First-principles data

Compound	Symmetry	System	Method	Remark	WF [eV]
(100) Ni4CuSn surface	C2/m, no. 12	11.5 Å film	PBEsol	-	4.54
(11-20) Mg2Au4AgAl surface	R-3m, no. 166	11.4 Å film	SG4	-	4.33
(001) ZrPdSb surface	Pnma, no. 62	4.0 Å film	mBEEF	-	3.95
(100) Au6AgIn2 surface	P42/mnm, no. 136	8.9 Å film	PBEsol	-	4.53
NbW4S5Se5	-	As_Se defect (site 1 of 5) in a sheet, 1 in 10	r2SCAN	doubtful	5.64
(100) LaCuIrGe2 surface	I-4m2, no. 119	8.3 Å film	rev-vdW-DF2	-	3.72
(100) ZrCoSi surface	Pnma, no. 62	16.0 Å film	r2SCAN+rVV10	-	4.85
(110) Ir3ZnGa2 surface	P4/mmm, no. 123	8.5 Å film	TM	-	5.08